DFT results

## tetragonal Cu2CrO5 (#88)
HSE06 hybrid DFT results
volume: 11.7 A^3/atom

## In2SnO5 (P-1), no spin
r²SCAN+rVV10 results
calculated density: 7.20 g/cm3
cohesive energy: 4.72 eV/atom

## Na2Mg3Pb2 (Ibam)
r2SCAN meta-GGA results
magnetization M: 0.00 μB/atom

## TiAsO3 (Fmm2)
r²SCAN+U+rVV10 results
magnetization M: 0.00 μB/atom